compound & theory & remark & exchange rate per path with a surface atom at 25 °C [s⁻¹] & exchange rate per path with a surface atom at 100 °C [s⁻¹] \\
\hline
single Ru adatom on Cu(100) with Mg in a quarter of its top layer & transition-state theory on PBEsol with r2SCAN+rVV10's prefactor & not checked against measurements; the adatom is metastable, as it's lower once it enters or rearranges the surface; the added element's arrangement is assumed; the prefactor is assumed, and may be tenfold off & 6.4e+10 & 1.5e+11 \\